formula	system	method	remark	result
SiF$_2$ adsorbed on silicon (100)-(2×1) terminated with one H per dimer atom	adsorbed without dissociation, 0.85/nm²	r²SCAN+rVV10	at best metastable, as a reacted form is lower in r2SCAN+rVV10	adsorbate charge state from Bader charge analysis (net charge, electron gain negative) -0.06 e; shift in the local vacuum level above the surface upon adsorption 0.34 eV
gaseous FeOCl2⁺	sextet, rearranged, cation of: dichlorooxoiron	ωB97X-D3(BJ)	-	harmonic frequency 1 of 6 (lowest to highest) 27 cm⁻¹; harmonic frequency 2 of 6 (lowest to highest) 83 cm⁻¹; harmonic frequency 3 of 6 (lowest to highest) 203 cm⁻¹; harmonic frequency 4 of 6 (lowest to highest) 490 cm⁻¹; harmonic frequency 5 of 6 (lowest to highest) 656 cm⁻¹; harmonic frequency 6 of 6 (lowest to highest) 771 cm⁻¹
pair of neutral Rb and Re atoms in vacuum	pair energy minus the sum of the isolated-atom energies, lowest state found	scalar-relativistic CCSD(T)	not checked against measurements; lacks spin-orbit coupling, which matters here; less sure, as one determinant describes the pair poorly	E$_{int}$ at R = 2 Å 4.436 eV; E$_{int}$ at R = 2.6 Å 0.806 eV; E$_{int}$ at R = 2.8 Å 0.469 eV; E$_{int}$ at R = 3 Å 0.317 eV
wurtzite Al$_{0.67}$Sc$_{0.33}$N with Si on 8.33% of the cation sites and C on 8.33% of the anion sites	cell and ions relaxed to zero stress, single Al$_{28}$Sc$_{16}$Si$_4$C$_4$N$_{44}$ SQS cell	r²SCAN+rVV10	-	mean in-plane Born effective charge of N (plane normal to c) -2.82 e; mean Born dynamical charge of N along [0001] or [001] (c axis) -2.97 e; mean in-plane Born effective charge of C (plane normal to c) -2.72 e; mean Born dynamical charge of C along [0001] or [001] (c axis) -3.32 e
GaN:Ca,Zr (25 and 25 cat%, respectively), layered hexagonal structure with the layers fixed flat	cell and ions relaxed to zero stress, single Ga$_{24}$Ca$_{12}$Zr$_{12}$N$_{48}$ SQS cell	r²SCAN+rVV10	-	effective coordination number of Ga 3.7; mean bond distance of Ga to its bonded neighbours 1.994 angstrom; effective coordination number of Ca 4.7; mean bond distance of Ca to its bonded neighbours 2.332 angstrom; effective coordination number of Zr 4.4; mean bond distance of Zr to its bonded neighbours 2.123 angstrom
cleavage of the Si–O bond by aqueous NH$_2$O⁻ in the Si(OH)$_2$F-OSi(OH)$_3$ cluster model of SiO$_2$	3 additional explicit water molecules, 1 M etchant, associative mechanism	PBE0-D3(BJ)/SMD//B3LYP-D4	this method missed its lab check	largest free energy barrier at 25 °C measured from the reactants or any preceding minimum 71.4 kJ/mol; log10 of the Eyring rate constant per bond (s⁻¹) at 25 °C and 1 M etchant 0.3
MIM structure with a monoclinic HfO$_2$(010) dielectric, TiN(001) electrodes and 3.7 × 10¹⁴ cm⁻² of excess O	O atom (bonded to 1 H at 0.97 Å, 1 Ti at 2.05 Å and 1 Hf at 2.06 Å; bonded to the added H; 2.0 Å into the monoclinic HfO2(010) from the electrode's outer plane) at interstitial H (2.2 Å into the monoclinic HfO2(010) from the electrode's outer plane) in a stack	LAK ΔSCF on r²SCAN geometries	atoms' shifts narrowly missed their lab check; one small model of the interface; the shift's zero is unsure by a few tenths of an eV	O 1s core-level shift relative to the mean binding energy 3 to 5.5 Å from the metal in defect-free monoclinic HfO$_2$(010) 1.19 eV
CH$_3$CNCH$_3$(a) → CH$_3$NCCH$_2$(a) + H(a) on the Al-terminated (100) face of RuAl	-	RPBE//rev-vdW-DF2	-	transition-state energy relative to the adsorbed reactant 1.54 eV
gas-phase reaction ZrCl2(OH)2 → ZrCl(OH)2 + Cl	-	a collision-limit estimate on PBE0-D3(BJ)	not checked against measurements	log10 of the upper-bound first-order rate constant (s⁻¹) in the high-pressure limit at 200 °C -37.0; log10 of the upper-bound first-order rate constant (s⁻¹) in the high-pressure limit at 300 °C -27.7; log10 of the upper-bound first-order rate constant (s⁻¹) in the high-pressure limit at 400 °C -21.2
clean beta-phase Ga$_2$O$_3$(010) substrate after SF$_6$ adsorption	adsorbed without dissociation, 0.73/nm²	r²SCAN+rVV10	the surface is metastable, as it has a lower form	d$_{min}$(F_ads-Ga_surf) 2.46 angstrom; largest S-F bond length change, adsorbed minus free molecule 0.031 angstrom
reaction Rh(EtCp)(cod)* + O* → Rh(cyclo[CH2CH2CHCHCH2CHCHCH])(EtCp)* + OH* on Rh(211)	cod: 1,5-cyclooctadiene	rev-vdW-DF2	this method puts whole depositions too far uphill	reaction energy with each species adsorbed separately -1.15 eV
a-SiO$_2$ with a surface OH coverage of 4.1 per nm²	reaction O-H* + HfCp(NMe2)3 → O-Hf(C5H5)(NMe2)2* + HNMe2 (HfCp(NMe2)3 = (cyclopentadienyl)tris(dimethylamido)hafnium) at a full inhibitor layer of acetic acid (bound by AcOH + OH* → C2H3O2* + H2O; 3.4 per nm²), 1.45 nm² supercell, gas pressure 10 Pa	transition-state theory on rev-vdW-DF2//r²SCAN+rVV10	not checked against measurements; an unconfirmed saddle; one patch of a glass that a learned potential made; the slab has a lower form; with estimated vibrations	E$_a$(from adsorbed state, 250 °C) in the Arrhenius rate law 0.88 eV; common logarithm of the forward reaction rate coefficient (per second, from the adsorbed state) at 250 °C 1.7; log10(k_−1/s⁻¹) for the reverse step at 250 °C 12.5; log10 of the reactive uptake coefficient at 250 °C -11.8
pair of neutral Be and Ge atoms in vacuum	pair energy minus the sum of the isolated-atom energies, lowest state found	scalar-relativistic CCSD(T)	not checked against measurements	E$_{int}$ at R = 0.8 Å 62.21 eV; E$_{int}$ at R = 0.9 Å 40.77 eV; E$_{int}$ at R = 1 Å 27.66 eV; E$_{int}$ at R = 1.1 Å 19.14 eV; E$_{int}$ at R = 1.2 Å 13.39 eV; E$_{int}$ at R = 1.3 Å 9.067 eV
diffusion of N toward the bulk at the Al/Sc-terminated Al$_3$Sc(111) surface	most weakly bound atom of a 4.6 atoms/nm² N adlayer (4 per cell), the rest remaining adsorbed, from its most stable subsurface site within 2.15 Å of the surface to its most stable site at a depth of 2.15–4.3 Å	BEEF-vdW on rescaled rev-vdW-DF2 geometries	not checked against measurements	energy barrier for the entire pathway, neglecting zero-point vibrational energy 1.50 eV
Hf$_{0.5}$Zr$_{0.5}$O$_2$ + 6.25 at.% Sb (cation basis), orthorhombic Pbca, antipolar, with 1.56% of O sites empty to balance the dopant charge	cell and ions relaxed to zero stress, single Hf$_{15}$Zr$_{15}$Sb$_2$O$_{63}$ SQS cell	HSE06 on r²SCAN+rVV10 geometries	not checked against measurements	energy relative to the polar o-phase (Pca2_1) 0.3 meV per formula unit
surface step Ni(CH$_2$CHCH$_2$)$_2$* + H* → Ni(CH$_2$CHCH$_2$)* + CH$_3$CHCH$_2$* on the (111) face of nickel	-	optB88-vdW//rev-vdW-DF2	the same calculation in rev-vdW-DF2 missed its lab check; the saddle is only one stage's, and another may be higher; DFT didn't follow the whole path	activation energy E$_a$ (reference: reactants adsorbed separately) 1.10 eV